DFT results

β-GaS, Hg_Ga, 25% Hg doping by r2SCAN+D3(BJ) => theoretical gap between filled and empty levels 0.000 eV
monoclinic LiSbSe2 [P21/m], Ge_Sb, 12.5% Ge doping by PBE+D3 => theoretical gap between filled and empty levels 0.000 eV